Simulation summary

We ran HSE06+D3(BJ) on Br10 Hf3 I2 Ti1 in Cm and found that its net moment is 0.12 μB/atom.
When the (001) surface of Ca1 Ru4 Sn6 in I-42m (4.9 Å film) is calculated with PET-OMAD-S (machine-learned potential), the surface energy is 1.40 J/m2.
We ran HLE17 on the (11-20) surface of RbAlPH in P63mc (9.9 Å film) and found that its calculated band gap is 2.27 eV.
When a neutral germanium vacancy in Ag1 Al4 Ge2 La1 in R-3m (32-atom cell, from the pure elements) is calculated with rev-vdW-DF2 (remark: doubtful: it includes the strain energy of another functional's geometry), the defect formation energy is 1.46 eV.
When the (010) surface of Al1 O4 W1 in Cmmm (13.3 Å film) is calculated with r²SCAN, the surface energy is 0.97 J/m2.
We ran r²SCAN on the (11-20) surface of Ga1 Ni1 Pt1 Sc1 in P-6m2 (8.3 Å film) and found that its mean distance to the nearest neighbour is 2.519 Å, its distance between the film's outermost nuclei is 6.258 Å and its shortest distance between two atoms is 2.413 Å.
When titanium substituting for hafnium (site 1 of 2) in C1 Hf2 In1 in R3m (1 in 14) is calculated with HSE06 (remark: doubtful: it includes the strain energy of another functional's geometry), the substitution energy is 0.15 eV.
When an isolated sheet of C1 Si1 in R3m (3 layers) is calculated with HSE06 (remark: doubtful), the electron affinity is 2.53 eV. Experimentally, C1 Si1 (4H, P63mc) has an electron affinity of 3.8 eV (approximate value).
We ran WC on N substituting for O (site 1 of 3) in ZnSiO3 in R3m (8.33% N) and found that its net spin moment of the cell is 1 μB and its largest spin moment on one atom is 0.279 μB.
When the (101) surface of Mg2Pt in I4/mcm (6.3 Å film) is calculated with rMS-RPBEl, the work function is 3.80 eV.
We ran HSE06 on the (10-10) surface of In6 La1 Y2 in P6/mmm (22.1 Å film) (remark: doubtful: it includes the strain energy of another functional's geometry) and found that its surface energy is 0.70 J/m2.
When the (101) surface of Al3 Co1 Pd2 in P4/mmm (11.1 Å film) is calculated with HSE06, the net moment is 0.24 μB/atom.